formula, space group, system, theory, result
KBaBiUO7, "Imma, No. 74", temperature: 300, DFT-r2SCAN, "highest principal lattice thermal conductivity (LTC) at 300 K from an r2SCAN phonon BTE calculation 2.11 W/(m·K); κ_L (avg., isotopically pure, 300 K, r2SCAN-BTE) 1.88 W/(m·K); 4-phonon to total scattering rate ratio for heat-carrying modes (phonon BTE, r2SCAN, 300 K) 16.6 %; phonon mean free path at 50% cumulative lattice thermal conductivity at 300 K (BTE, r2SCAN) 19.2 nm; lattice thermal conductivity along the a axis at 300 K from the Boltzmann transport equation with r2SCAN 1.91 W/(m·K); component of the lattice thermal conductivity tensor along b at 300 K (DFT-r2SCAN, BTE) 2.11 W/(m·K)"
Cs3SrSiS4I, P21, -, DFT-r2SCAN, volumetric mass density 3.56 g cm⁻³; decomposition energy (negative if stable) 73 meV/atom; E_coh 3.74 eV/atom
CaNi2O4, "P21/m, No. 11", -, DFT-r2SCAN, shear modulus of elasticity 67 GPa; Young's modulus 175 GPa
InBS2, "I4/mcm, No. 140", -, r2SCAN with independent particles and HSE06's gap, difference in optical absorption threshold between polarizations 0.38 eV; electronic contribution to the relative permittivity at the independent-particle level 7.97; photovoltaic efficiency limit for an absorber thickness of 500 nm 4.5 %; absorption coefficient at 589 nm 0.00 per μm